Simulation summary

r2SCAN+D3(BJ) gives V substituting for Mo in W2TiMoS8 (P3m1) (1 in 4) a substitution energy of 0.0 eV. optB88-vdW gives a Cd-for-Mg substitution (next to 1 Mg, 9 Ni, 3 Rh and 3 Y) in Mg$_3$Ni$_7$RhY (Cm) (1/9 substitution) (remark: doubtful: it includes the strain energy of another functional's geometry) a substitution energy of 0.5 eV.